First-principles data

amorphous In-Zn mixed oxide with a molar In-to-Zn ratio of 1:1, O atom (of a hydroxyl; neighbours In at 2.15 Å (which has 6 O), In at 2.16 Å (5 O), In at 2.64 Å (6 O); H at 0.970 Å; 0.97 Å from the defect) at interstitial H (charge +1; as a hydroxyl; nearest metals In at 2.5 Å, In at 2.6 Å, In at 2.9 Å, In at 3.2 Å and Zn at 3.2 Å) by r²SCAN (remark: not checked against measurements; a learned potential made the glass; includes a lasting rearrangement of the glass; without the cell's charged background, about 0.2 eV higher per unit of positive charge; with the core hole its sign may differ) → initial-state O 1s binding-energy shift (relative to its element's mean in the defect-free film) 1.30 eV, initial-state O 1s binding-energy shift (relative to the same atom without the defect) 1.48 eV
amorphous In-Ga-Zn-O (In:Ga:Zn = 2:1:3), O atom (bonded to 2 In, 1 Ga and 1 Zn; 3.06 Å from the defect) at an O vacancy (charge +2; the missing O was bonded to 1 In, 1 Ga and 2 Zn; nearest metals Zn at 2.1 Å, Zn at 2.2 Å, In at 2.4 Å, Ga at 2.5 Å and In at 3.0 Å) by r²SCAN (remark: not checked against measurements; a learned potential made the glass; without the cell's charged background, about 0.2 eV higher per unit of positive charge; with the core hole its sign may differ) → initial-state O 1s binding-energy shift (relative to its element's mean in the defect-free film) 0.13 eV, initial-state O 1s binding-energy shift (relative to the same atom without the defect) 0.08 eV